DFT results

1. FeCo2Zn (P4/mmm), (110) surface, 4.0 Å film: GGA-PBE work function Φ 4.46 eV